Calculations on 1T-TaTe2 [P-3m1] with LDA yield a mean density of states in a window of roughly ±0.2 eV centred on E_F of 0.592 states/eV per atom and a Fermi velocity averaged over the Fermi surface of 5.355 10⁵ m/s.

Calculations on a nanosheet of ZrTiSe4 with MS2 (remark: doubtful) yield a mean density of states in a window of roughly ±0.2 eV centred on E_F of 0.108 states/eV per atom.

With GGA-PBE, we obtain for trigonal Ge2SbGaTe5 [P3m1] a mean density of states in a window of roughly ±0.2 eV centred on E_F of 0.280 states/eV per atom.

With vdW-DF-C09, we obtain for rhombohedral TaS2 [R-3m] a mean density of states in a window of roughly ±0.2 eV centred on E_F of 0.485 states/eV per atom.

Calculations on rhombohedral HgSiSb2 [R3m] with LDA yield a mean density of states in a window of roughly ±0.2 eV centred on E_F of 0.259 states/eV per atom and a Fermi velocity averaged over the Fermi surface of 9.189 10⁵ m/s.

Calculations on Hf2CN [C2/m] (on the lattice of Nb2CN) with TPSS yield a mean density of states in a window of roughly ±0.2 eV centred on E_F of 0.209 states/eV per atom.

Calculations on PbFe2SnO6 [Fm-3m] with GGA-PBE yield a mean density of states in a window of roughly ±0.2 eV centred on E_F of 0.380 states/eV per atom, a spin polarization ratio near the Fermi energy of 5.37 % and a largest local spin magnetic moment μ_spin of 2.897 μB.

Calculations on tetragonal LuCo2GeSi [I4mm] (lattice parameters set to LaCo2GeSi values) with GGA-PBE yield a mean density of states in a window of roughly ±0.2 eV centred on E_F of 0.695 states/eV per atom.

Calculations on WMo2 [Fmmm] with GGA-PBEsol yield a mean density of states in a window of roughly ±0.2 eV centred on E_F of 0.573 states/eV per atom and a Fermi velocity averaged over the Fermi surface of 7.324 10⁵ m/s.

With r²SCAN, we obtain for WMoNi5Ir [Amm2] (on the lattice of WMoRu5Ir) a mean density of states in a window of roughly ±0.2 eV centred on E_F of 0.966 states/eV per atom.

Calculations on trigonal Cs2HfZrBr6 [P-3m1] with BLYP yield a mean density of states in a window of roughly ±0.2 eV centred on E_F of 0.558 states/eV per atom.

With r²SCAN, we obtain for B2 PdCu [Pm-3m] (remark: doubtful) a mean density of states in a window of roughly ±0.2 eV centred on E_F of 0.573 states/eV per atom.

With GGA-PBEsol, we obtain for orthorhombic LiPd4Au2Cd [Pmmm] a mean density of states in a window of roughly ±0.2 eV centred on E_F of 0.409 states/eV per atom.

Calculations on rhombohedral PbSiGe2 [R3m] (uniaxially strained by +0.8% along [0001]) with GGA-PBE yield a mean density of states in a window of roughly ±0.2 eV centred on E_F of 0.157 states/eV per atom, a Fermi velocity averaged over the Fermi surface of 6.187 10⁵ m/s, an E(ε) − E(0) of 0.480 meV/atom and an axial stress under uniaxial loading (tensile positive) of 0.682 GPa.

Calculations on PdAg3 [I4/mmm] (-1.5% uniaxial strain along [001]) with r²SCAN yield a mean density of states in a window of roughly ±0.2 eV centred on E_F of 0.258 states/eV per atom and a Fermi velocity averaged over the Fermi surface of 11.14 10⁵ m/s.

Calculations on rhombohedral ZrTiN2 [R-3m] with LDA yield a mean density of states in a window of roughly ±0.2 eV centred on E_F of 0.402 states/eV per atom and a Fermi velocity averaged over the Fermi surface of 6.664 10⁵ m/s.

Calculations on tetragonal NiCu2Zn [P4/mmm] with GGA-PBEsol yield a mean density of states in a window of roughly ±0.2 eV centred on E_F of 0.276 states/eV per atom and a Fermi velocity averaged over the Fermi surface of 6.623 10⁵ m/s.

With GGA-PBEsol, we obtain for layered perovskite Sr2MoO4 [I4/mmm] (+2.25% shear strain between [001] and [100]) a mean density of states in a window of roughly ±0.2 eV centred on E_F of 0.355 states/eV per atom, an E(ε) − E(0) of 1.328 meV/atom and a stress in shear of 1.366 GPa.

Calculations on gamma2′-AuCd with GGA-PBE yield a mean density of states in a window of roughly ±0.2 eV centred on E_F of 0.301 states/eV per atom and a Fermi velocity averaged over the Fermi surface of 11.59 10⁵ m/s.

With r²SCAN, we obtain for tetragonal LaRu2P2 [I4/mmm] (ε_biax = -1.2% in the (110) plane) a mean density of states in a window of roughly ±0.2 eV centred on E_F of 0.491 states/eV per atom, an E(ε) − E(0) of 4.829 meV/atom and a mean biaxial stress (tension positive) of -3.602 GPa.

Calculations on rhombohedral InGaAs2 [R-3m] (lattice parameters set to InGaTe2 values) with RPBE yield a mean density of states in a window of roughly ±0.2 eV centred on E_F of 0.771 states/eV per atom and a Fermi velocity averaged over the Fermi surface of 6.068 10⁵ m/s.

Calculations on CuO [Fm-3m] with GGA-PBEsol yield a mean density of states in a window of roughly ±0.2 eV centred on E_F of 0.718 states/eV per atom, a Fermi velocity averaged over the Fermi surface of 4.721 10⁵ m/s and an E − E(P42/mmc) of 128.5 meV/atom.

With r²SCAN, we obtain for rhombohedral Sb [R-3m] (-1% biaxial strain in the (0001) plane) (remark: doubtful) a mean density of states in a window of roughly ±0.2 eV centred on E_F of 0.070 states/eV per atom.

Calculations on rock-salt ZrN (uniaxially strained by +2% along [111]) with GGA-PBEsol yield a mean density of states in a window of roughly ±0.2 eV centred on E_F of 0.327 states/eV per atom, a Fermi velocity averaged over the Fermi surface of 10.12 10⁵ m/s, an E(ε) − E(0) of 4.802 meV/atom and an axial stress under uniaxial loading (tensile positive) of 6.557 GPa.